formula & space group & case & lab value & method & remark & result \\
\hline
orthorhombic YIrC2 & Amm2 & - & - & PET-MAD-S 1.6 (machine-learned potential) & - & volume per atom 13 A^3/atom \\
WMoSi4 & - & (100) surface slab, about 8 Å thick ({001} on the underlying tetragonal axes), with Ge for the outermost Si & - & PBEsol & - & avg. NN distance rNN 2.604 Å; vertical distance between the top and bottom atoms 6.701 Å; first-neighbor distance from a substitutional site to the film's host atoms 2.673 Å \\
hexagonal LiPt(11-20) slab & P-6m2 & 4.1 Å film & - & PBE & - & WF 4.1 eV \\
monoclinic Si2CO6 & C2 & neutral hydrogen at an interstitial site (H(i)), 36-atom cell & - & RPBE & - & net spin magnetic moment per cell 1 μB; largest local magnetic moment (spin contribution) 0.282 μB \\
monoclinic Ru4Cu3Al3 & C2/m & - & - & PBEsol & - & near-Fermi-level density of states (DOS, window half-width ≈ 0.2 eV) 0.781 states/eV per atom \\
trigonal Cd2Zn2S3Se & P3m1 & substitutional lithium impurity at the cadmium site (LiCd) (next to 1 S and 3 Se), 1 in 8 & - & BLYP & doubtful: the moment doesn't fit the electron count, so bands are partly filled on this k-mesh & theoretical widest DOS gap near the Fermi level EF 1.161 eV; theoretical E_gap (HOMO-LUMO) 0.000 eV \\
orthorhombic Lu2YN3(010) slab & Immm & 9.6 Å film & - & HSE06 & - & EA 2.5 eV \\
Mn2CoNi & P4/mmm & - & - & MEAM (force field) & doubtful: it relaxed to a cell whose proportions differ from the given one's by over 8% & softest optical mode frequency at q = 0 (negative if unstable) 175.3 cm-1 \\
delafossite CuInO2(11-20) slab & - & 6.6 Å film & - & r2SCANh & - & ionization potential 5.1 eV \\
orthorhombic GeSe & - & - & band gap = 1.08 eV (indirect) & HSE06@PBE & - & theoretical energy band gap 1.2 eV \\
orthorhombic Fe2Co(010) slab & Fmmm & 4.0 Å film & - & PBEsol & - & near-Fermi-level density of states (DOS, window half-width ≈ 0.2 eV) 0.879 states/eV per atom; electron spin polarization in an energy window around EF -53.51 %; largest local magnetic moment (spin contribution) 2.642 μB \\
rhombohedral InAlO3 & R3c & - & - & HSE06 & - & theoretical energy band gap 4.1 eV \\